Computed values

Cd₄Hg₂S₃SeTe₂ (Cm, #8) by HSE (remark: doubtful: it includes the strain energy of another functional's geometry) -> ΔE_mix vs. Cm Cd₄Hg₂S₃Te₃ and Cm Cd₄Hg₂S₃Se₃ 8.845 meV/atom